DFT results

RPBE ΔSCF on r2SCAN+rVV10 geometries run on clean Mo(110), surface Mo atom (bonded to 10 Mo, and to 2 O of the adsorbate; 0.1 Å above the adsorbate-free surface's top heavy atom) beside intact adsorbed hexafluoroacetylacetone (enol), adsorbed at a surface density of 0.89 × 10¹⁴ per cm² (remark: its lab check passed, but had no case like this) finished: binding energy E_b of the molybdenum 3d5/2 level with respect to the Fermi energy after calibration to one experimental line = 227.99 eV, E_B(Mo 3d5/2) − E_B(substrate Mo 3d5/2) = 0.10 eV